At the HSE06 hybrid DFT level, the (010) surface of RhAsTe in P21/c (6.2 Å film) shows a calculated smallest direct gap of 0.704 eV.